DFT results

When zirconium substituting for vanadium (Zr_{V}) in VNbCSn in P-3m1 (on 1 of 8 sublattice sites) is calculated with r2SCAN+rVV10, the substitution energy is -0.62 eV.